Simulation summary

Calculations on Zr on Si's site in zinc-blende GeSi [F-43m] with DFT-HSE06 yield an only stable charge state of 0.00 e.
Calculations on the etch step *W + *O → WO(g) (the W is an adatom, and takes O from the terrace) on W(110) with 0.9 O per nm² on its terrace (1.13 nm² cell) with RPBE//r²SCAN+rVV10 (remark: not checked against measurements) yield an energy of reaction to the adsorbed products, desorption energy not included of 0.81 eV and an energy of reaction forming the adsorbed product, lowest-energy structure found of 0.36 eV.
Calculations on the Ta-N pair (Ta on Cu's site and interstitial N) in Cu [Fm-3m] (108-site supercell, 4.11 Å apart, sharing 1 host neighbour, N beside 6 Cu) with RPBE on rescaled r²SCAN geometries (remark: not checked against measurements; may not be converged with the k-mesh) yield a binding energy (positive for attraction) of 0.041 eV.
Calculations on an O–F defect pair (O_C–F_i) in 4H-SiC (4H polytype, charge 0, spin 1/2, on the quasi-cubic site of C, about Cs symmetry, nucleus: Si with 4 C at 1.89 to 1.90 Å, 3.3 Å from the atom with the most spin) with DFT-HSE06 (remark: the isotropic part lacks core polarization) yield a smallest-magnitude principal value of the ²⁹Si hyperfine tensor of -87.4 MHz, a ²⁹Si A-tensor principal component of second-largest magnitude of -87.9 MHz and a largest-magnitude principal value of the ²⁹Si hyperfine tensor of -94.3 MHz.